Computed values

With r²SCAN+rVV10, we obtain for RbCa₂Cl₅ [C2/m, No. 12] a theoretical band gap of 6.2 eV. Calculations on Li₃VSe₄ [I4̄2m, No. 121] with r2SCAN yield a ΔE_f of -1.1 eV atom⁻¹. Calculations on CsGaTi₂O₆ [Immm, No. 71] with r²SCAN+rVV10 yield a theoretical band gap of 3.5 eV. With r2SCAN, we obtain for Na₇EuBe₈SiO₄(AsO₄)₇ [P1, No. 1] a mass density of 3.53 g/cm3, an E_compound − E_competing phases of 19 meV per atom and a cohesive energy per atom of 4.99 eV atom⁻¹. With r2SCAN, we obtain for Zn₂₀Ge₂Si₁₈AsN₃₉ [P1, No. 1] an incompressibility of 201 GPa. With HSE06, we obtain for Cs₂Zn₂O₃ [C2/m, No. 12] a cell volume per atom of 27 Å^3/atom. With r2SCAN, we obtain for Si3O6S [P21] a theoretical band gap of 2.5 eV. Calculations on the (001) Zr₂CO surface [I4₁/amd, No. 141] with r2SCAN yield a vacuum work function of 2.7 eV. With r2SCAN, we obtain for the (100) surface of LaOs4B4 [P42/n] an E_surf of 2.4 J m⁻². With HSE06, we obtain for NaZnAs [P4/nmm] a theoretical smallest direct band-gap energy E_g,dir of 1.15 eV, a theoretical SOC-corrected band gap of 1.05 eV, a mass density of 4.41 g/cm3 and an E_compound − E_competing phases of -93 meV per atom. Calculations on VSbS₃ [R3̄, No. 148] with r²SCAN+rVV10 yield a G of 18 GPa and a Young's modulus E of 46 GPa. With r²SCAN+U, we obtain for SrLa3MgCoO8 [Cm] a cell volume per atom of 13 Å^3/atom. With r2SCAN, we obtain for the (111) Ba₂CaH₆ surface [Fm3̄m, No. 225] an E_surf of 0.1 J m⁻². With PBEsol, we obtain for Ba4La2Cu5TaO14 [P4/mbm] a cell volume per atom of 14 Å^3/atom. With RPBE, we obtain for the (001) CsPt₂Ge₂ surface [Fmmm, No. 69] (remark: relaxed again to a b axis 6% longer than its try's) an E_ads of OH (RPBE) of -0.07 eV. With BEEF-vdW, we obtain for W₆Re₂PtC₇ [P6̄m2, No. 187] (compare: mixture) an E_f (BEEF-vdW) of -0.074 eV atom⁻¹, a standard deviation σ_BEEF of the formation energy E_f of 0.139 eV atom⁻¹, an ensemble spread of the energy of decomposition into competing phases of 14 meV per atom and an ensemble probability of stability against decomposition into its competing phases of 0.00 %. Calculations on a Ni atom occupying a Cu lattice site in Cs₃LiCu₂Te₂S [Cmcm, No. 63] with r²SCAN, against HSE06's band edges yield an E_C − E_D of 2.34 eV, an acceptor ionization energy of 2.08 eV, an ionization energy of the deepest defect level, measured from the nearer band edge of 0.67 eV, a defect-related photoluminescence (PL) peak energy of 1.65 eV and a classical carrier capture barrier ΔE_b of 1.59 eV. Calculations on the (10-14) surface of RbIn3Ta3WO12 [R-3m] with r2SCAN (remark: perhaps lowered by a distortion) yield an E_surf of 1.0 J m⁻². Calculations on Sc₅Pd₄Pt₅ZnSn₄ [I4̄, No. 82] with r2SCAN yield a mass density of 10.62 g/cm3, an E_compound − E_competing phases of 27 meV per atom, a cohesive energy per atom of 5.14 eV atom⁻¹ and a Fermi-level density of states of 0.47 per eV per atom. With r²SCAN+rVV10, we obtain for the (001) In(HF)(HF₂)F₂ surface [P1̄, No. 2] a semi-local DFT ionization potential (IP) of 10.57 eV and an electron affinity (semilocal DFT) of 4.79 eV. Calculations on KCuRh₂Se₄ [R3m, No. 160] with r²SCAN+rVV10 yield a G of 27 GPa and a Young's modulus E of 73 GPa. Calculations on Lu₇GeNb₇WO₃₂ [P2, No. 3] with r2SCAN yield a ΔE_f of -3.2 eV atom⁻¹. Calculations on SrTi16V7O40 [P-1] with r²SCAN+U (remark: the magnetic order is undecided) yield a net magnetization of 0.0 μ_B/atom. With SCAN, we obtain for Mg₇Be₁₆N₁₅ [C2/m, No. 12] a theoretical band gap of 2.2 eV. With r2SCAN, we obtain for CrAlB₄ [P6/mmm, No. 191] a largest atomic magnetic moment of 2.46 μB, a μ_0M of 0.00 T, a magnitude of the spin polarization at the Fermi level of 0.00 % and an E(lowest non-FM order) − E(FM) of -95 meV per magnetic atom. With r2SCAN, we obtain for CeBiHf₆Si₈O₃₂ [I4̄, No. 82] a ΔE_f of -3.2 eV atom⁻¹. With HSE06, we obtain for Bi₁₂RhTa₂IO₂₈ [P1, No. 1] a net magnetization of 0.0 μ_B/atom. With HSE06, we obtain for HgTe₂ [P3₂21, No. 154] a theoretical smallest direct band-gap energy E_g,dir of 1.43 eV. With r²SCAN+rVV10, we obtain for the (101̄) Tl₂CuVSe₄ surface [P2/c, No. 13] an E_surf of 0.3 J m⁻². With r2SCAN, we obtain for the (111) surface of NiSn2 [Fm-3m] (no spin) an E_surf of 0.7 J m⁻². With r²SCAN+rVV10, we obtain for Cs₃Sc₈Hf₄O₈N₈ [R32, No. 155] a ΔE_f of -2.7 eV atom⁻¹. Calculations on Mg₂ZnO₃ [P3̄m1, No. 164] (ion: H, by: interstitial, directions: 1) with a learned potential (on structures that it relaxed and DFT didn't) yield a MLIP migration barrier of interstitial H along the lowest-energy path of 0.67 eV.